Calculated properties

compound & method & remark & ΔE of reaction with adsorbates at infinite separation [eV] \\
\hline
scission of a ring bond in cyclo[CCHCH(O)CHCHCH]*, yielding CHCCHCHCHCHO*, on Ru(0001) & r²SCAN+rVV10//rev-vdW-DF2 & not checked against measurements & -0.77 \\